crystal	space group	system	method	remark	surface formation energy [J m⁻²]
Ag2GeTe3 (010) surface	No. 44	13.1 Å slab	GGA-PBEsol	-	0.2
SrRuP (strontium ruthenium phosphide)	No. 129	(100) surface, 6.0 Å slab	HSE06 hybrid DFT	doubtful: it includes the strain energy of another functional's geometry	1.2
CdHg2SSe2	Cmc21	(100) surface, 6.4 Å film	r2SCAN meta-GGA	-	0.2
Ca2Cu4SiGe (10-10) surface	No. 164	10.6 Å slab	GGA-PBEsol	-	1.5
NbP2 (niobium phosphide)	No. 12	(010) surface, 4.9 Å slab	r2SCAN meta-GGA	-	1.9
LaYBiTe (lanthanum yttrium bismuth telluride)	No. 160	(11-20) surface, 9.0 Å slab	HSE06 hybrid DFT	doubtful: it includes the strain energy of another functional's geometry	0.8
Ba3In2Ge2	Immm	(100) surface, 11.2 Å film	WC	doubtful: it includes the strain energy of another functional's geometry	0.8
Au2AgZn	R-3m	(10-10) surface, 8.4 Å film	SG4	doubtful: it includes the strain energy of another functional's geometry	1.1